DFT results

The complex formed by a H interstitial defect and substitutional Mg on the Ti site in antiferrodistortive O<sub>3</sub>SrTi (charge state -1, Cs symmetry) was studied in PBEsol at r2SCAN's lattice (remark: the perfect host has unstable modes in r2SCAN), where its H-O bond distance at the defect site equals 0.993 Å, its H···O distance from the defect H atom to the nearest acceptor it points toward equals 1.803 Å and its interatomic distance d_Mg–O from the defect Mg, averaged over 4 adjacent O atoms equals 2.007 Å.
The complex formed by a H interstitial defect and a missing Al atom in rhombohedral AlLaO<sub>3</sub> (charge state -2, C1 symmetry) was studied in r²SCAN (remark: the structure changed as it relaxed), where its H-O bond distance at the defect site equals 0.979 Å, its H···O distance from the defect H atom to the nearest acceptor it points toward equals 2.144 Å and its total spin moment m<sub>spin</sub> equals 0 Bohr magnetons.
Within HSE06 at r2SCAN's lattice, the complex formed by a H interstitial defect and a missing Zr atom in zircon-type O<sub>4</sub>SiZr (charge state -1, C1 symmetry) is found to have a H-O bond distance at the defect site of 0.974 Å, a H···O distance from the defect H atom to the nearest acceptor it points toward of 2.081 Å and an O–O bond length at the defect of 1.447 Å.
The complex formed by a H interstitial defect and substitutional W on the Hf site in HfO<sub>4</sub>Zr (Pc) (orthorhombic (polar), alternately stacked (001) planes of Hf and Zr, defect charge +1, C1 point symmetry) was studied in HSE06 at r2SCAN's lattice, where its H-O bond distance at the defect site equals 0.970 Å and its H···O distance from the defect H atom to the nearest acceptor it points toward equals 2.023 Å.
The complex formed by a H interstitial defect and substitutional Mg on the Hf site in HfO<sub>2</sub> (Pca2<sub>1</sub>) (charge state -1, C1 symmetry) was studied in RPBE at r2SCAN's lattice, where its H-O bond distance at the defect site equals 0.976 Å and its H···O distance from the defect H atom to the nearest acceptor it points toward equals 2.094 Å.
The complex formed by a H interstitial defect and a missing Be atom in wurtzite BeO (charge state 0, C1 symmetry) was studied in r²SCAN, where its H-O bond distance at the defect site equals 0.987 Å, its H···O distance from the defect H atom to the nearest acceptor it points toward equals 2.037 Å and its total spin moment m<sub>spin</sub> equals 1 Bohr magnetons.